* ZrTaC2 (R-3m), neutral C vacancy (next to 6 Ta), 32-atom cell: DFT-r2SCAN electronic density of states near the Fermi level (within about 0.4 eV) 0.257 states/eV per atom
* spinel Mg2O4V, In substitutional on Mg (In_Mg), 1 of 8 replaced: DFT-r2SCAN electronic density of states near the Fermi level (within about 0.4 eV) 0.289 states/eV per atom, spin polarization P close to the Fermi level 100 %, M_tot per cell 5 μ_B, maximum local spin moment 1.317 μ_B
* TaNb3S8 (R-3m): r2SCAN+D3(BJ) electronic density of states near the Fermi level (within about 0.4 eV) 0.502 states/eV per atom, ΔE_mix vs. R-3m TaS2 and R-3m NbS2 -2.421 meV per atom
* niobium monoxide (NbO) (Pm-3m), Mn substitutional on Nb (MnNb), 1 of 12 replaced: DFT-r2SCAN electronic density of states near the Fermi level (within about 0.4 eV) 0.340 states/eV per atom, spin polarization P close to the Fermi level 8.38 %, M_tot per cell 3.26 μ_B, maximum local spin moment 3.691 μ_B